DFT results

With r2SCAN meta-GGA, we obtain for LaYMgZn [P4mm] (remark: metallic, and in good metals electrons carry most of the heat) a bulk modulus divided by modulus of rigidity of 1.95, a longitudinal elastic wave velocity (vl) of 3.91 km/s, a transverse sound velocity of 2.16 km/s, a mean sound velocity vm of 2.41 km/s, a Debye temperature θD of 239 K and a κ_min of 0.51 W/(m·K).

Calculations on CuMoF6 [P-1] with r2SCAN+U yield a bulk modulus divided by modulus of rigidity of 1.43, a longitudinal elastic wave velocity (vl) of 3.66 km/s, a transverse sound velocity of 2.20 km/s, a mean sound velocity vm of 2.43 km/s, a Debye temperature θD of 309 K and a κ_min of 0.82 W/(m·K).